DFT results

Formula	Space group	Method	Formation energy [eV/atom]
Pd1 Si4 Ti2 Zr1	Pm	revPBE	-0.59
Cu1 In1 O1 Te1	Pmm2	DFT (PBE)	-0.45
Cu4Sc3GaO8	P-3m1	DFT (PBEsol)	-2.15
Al5 As1 P4	I-4	PET-MAD-S 1.6+D3(BJ) (machine-learned potential)	-0.69